Simulation summary

Task: estimate the transition-state theory on HSE06-D3(BJ)//r2SCAN+rVV10 result for the reaction O-H* + O-Cu(acac)* → (O)2Cu* + Hacac (later ligand exchange; following O-H* + Cu(acac)2 → O-Cu(acac)* + Hacac; the grafted Cu is bonded to one O and one OH of the surface) on a-SiO₂ with 4.1 OH/nm² (1.45 nm² slab cell) (remark: r2SCAN+rVV10 missed its lab check on barriers; may be largely strain; one patch of a glass that a learned potential made; the products lie above the transition state).
Answer: log10 of the rate constant of crossing the barrier in s⁻¹ (100 °C) 2.4, log10 of the rate constant of crossing the barrier in s⁻¹ (200 °C) 4.4, log10 of the rate constant of crossing the barrier in s⁻¹ (300 °C) 5.8 and log10 of the rate constant of crossing the barrier in s⁻¹ (400 °C) 6.7

Q: What does transition-state theory on HSE06-D3(BJ)//r2SCAN+rVV10 give for the reaction Ge-H* + AlCl3 → Ge-AlCl2* + HCl (ligand exchange on a hydrogen-ended surface) on H-saturated Ge(100)-(2×1) dimer surface, one H per dimer atom (1.28 nm² slab cell) (remark: not checked against measurements; a higher saddle may lie on the way; other bonds change too; the products lie above the transition state)?
A: The log10 of the rate constant of crossing the barrier in s⁻¹ (from the adsorbed state, 400 °C) is 3.5.

Q: What does transition-state theory on rev-vdW-DF2//r2SCAN+rVV10 give for the etch step (*Si)2(*SiH)Si(NH2) + HF(g) + H2O(g) → (*Si)(*SiH)SiF(NH2) + *SiH + H2O(g) (HF breaking the Si-Si back bond, with H2O as the proton's relay) on Si(100)-(2×1), with one NH2 and one H on each dimer, and every NH2 on the same side of the row (1.18 nm² cell) (remark: r2SCAN+rVV10 missed its lab check on barriers)?
A: The log10 of the rate constant of crossing the barrier in s⁻¹ (from the adsorbed state, 25 °C) is -17.3, the log10 of the rate constant of crossing the barrier in s⁻¹ (from the adsorbed state, 250 °C) is -4.3 and the log10 of the rate constant of crossing the barrier in s⁻¹ (from the adsorbed state, 600 °C) is 2.7.